Computed values

RuRhCo8 in P3m1, +2% uniaxial strain along [11-20] by GGA-PBE → strain averaged over the two transverse directions -0.575 %
In6GaAlN8 in P3m1, -3% uniaxial strain along [0001] by GGA-PBEsol → strain averaged over the two transverse directions 0.846 %
Ta3AlC2 in P63/mmc, +2% uniaxial strain along [0001] by r²SCAN → strain averaged over the two transverse directions -0.430 %
ZrAgGe in I4/mmm, +0.5% uniaxial strain along [110] by GGA-PBEsol → strain averaged over the two transverse directions -0.088 %
MoSSe in P-3m1, +4.5% uniaxial strain along [0001] by PBE+D3(BJ) → strain averaged over the two transverse directions -0.141 %
TaNb3Co8 in R3m, +0.8% uniaxial strain along [0001] by GGA-PBE → strain averaged over the two transverse directions -0.201 %
tetragonal PbTiO3, -0.8% uniaxial strain along [001] by GGA-PBE → strain averaged over the two transverse directions 0.150 %
InGa2Al3N6 in P3m1, -2% uniaxial strain along [0001] by GGA-PBEsol → strain averaged over the two transverse directions 0.480 %
MnFeNi6 in P4/mmm, +2.4% uniaxial strain along [001] by GGA-PBE → strain averaged over the two transverse directions -0.808 %
K2MoCl3Br3 in R3m, -0.75% uniaxial strain along [0001] by GGA-PBE → strain averaged over the two transverse directions 0.211 %
Hf2CN in R-3m, -0.5% uniaxial strain along [100] by GGA-PBE → strain averaged over the two transverse directions 0.107 %
AlVC2 in P3m1, -1% uniaxial strain along [0001] by GGA-PBEsol → strain averaged over the two transverse directions 0.213 %
PdCoO2 delafossite, -1% uniaxial strain along [11-20] by GGA-PBEsol → strain averaged over the two transverse directions 0.250 %
rhombohedral perovskite LaAlO3, +3% uniaxial strain along [0001] by GGA-PBEsol → strain averaged over the two transverse directions -0.558 %
CoNi3 in R-3m, -1% uniaxial strain along [0001] by GGA-PBEsol → strain averaged over the two transverse directions 0.218 %
tetragonal WO3 in P4/ncc, +1.5% uniaxial strain along [110] by GGA-PBEsol → strain averaged over the two transverse directions 0.309 %